Calculated properties

compound & symmetry & case & method & remark & result \\
\hline
Pd3NiGe4 & Pm, No. 6 & neutral palladium-site vacancy (site 2 of 3), 32-atom cell & DFT (LDA) & - & electronic density of states near the Fermi level (within about 0.4 eV) 0.317 states/eV per atom \\
ZrNb2MoS8 & P3m1, No. 156 & neutral molybdenum antisite on the niobium site (site 2 of 2), 36-atom cell & DFT (LDA) & - & electronic density of states near the Fermi level (within about 0.4 eV) 0.471 states/eV per atom; max. atomic spin moment m_s 0.000 μ_B \\
Au5In9Sn & Cm, No. 8 & zinc-on-gold substitution (site 1 of 5), 1 in 15 & hybrid DFT (HSE06) & - & electronic density of states near the Fermi level (within about 0.4 eV) 0.302 states/eV per atom \\
CaCu3S3 & R-3 & Mg substituting for Ca, 1 in 4 & DFT (r2SCAN) & - & electronic density of states near the Fermi level (within about 0.4 eV) 0.640 states/eV per atom \\
C15 TiCo2 & - & copper-on-cobalt substitution, 1 in 16 & AM05 & - & electronic density of states near the Fermi level (within about 0.4 eV) 1.415 states/eV per atom \\
V5Cr & P63/mmc & - & DFT (r2SCAN) & - & electronic density of states near the Fermi level (within about 0.4 eV) 0.626 states/eV per atom \\
YRh6Si4 & P-6m2 & Pt substituting for Rh (4-fold site), 1 in 18 & optB88-vdW & - & electronic density of states near the Fermi level (within about 0.4 eV) 0.370 states/eV per atom \\
TiFeIrIn & F-43m, No. 216 & - & DFT (r2SCAN) & - & electronic density of states near the Fermi level (within about 0.4 eV) 0.388 states/eV per atom \\
Ni7GaAs2 & I4/mmm & P substituting for As, 1 in 10 & DFT-PBEsol & - & electronic density of states near the Fermi level (within about 0.4 eV) 0.572 states/eV per atom \\
NiCuSn2 & P-3m1, No. 164 & - & DFT (LDA) & - & electronic density of states near the Fermi level (within about 0.4 eV) 0.419 states/eV per atom \\
InBPAs & Pmm2, No. 25 & neutral phosphorus antisite on the arsenic site, 32-atom cell & HSE12s & - & electronic density of states near the Fermi level (within about 0.4 eV) 0.019 states/eV per atom \\
Fe9Se8 & Fm-3m & - & DFT-PBEsol & doubtful & electronic density of states near the Fermi level (within about 0.4 eV) 0.890 states/eV per atom; spin polarization near the Fermi level -51.00 %; max. atomic spin moment m_s 1.880 μ_B \\
Ba5InGa2 & I4/mcm, No. 140 & neutral interstitial oxygen atom, 32-atom cell & r2SCAN+SOC & - & electronic density of states near the Fermi level (within about 0.4 eV) 0.933 states/eV per atom \\
NaCl-type ScS & - & germanium-on-scandium substitution, 1 in 16 & r2SCAN+SOC & - & electronic density of states near the Fermi level (within about 0.4 eV) 0.489 states/eV per atom \\
SrAl12 & I4/mmm & neutral Al vacancy (site 3 of 3), 52-atom cell & hybrid DFT (HSE06) & - & electronic density of states near the Fermi level (within about 0.4 eV) 0.362 states/eV per atom \\
Ti3Rh & Cmcm, No. 63 & zirconium-on-titanium substitution (site 1 of 2), 1 in 24 & hybrid DFT (HSE06) & - & electronic density of states near the Fermi level (within about 0.4 eV) 0.561 states/eV per atom \\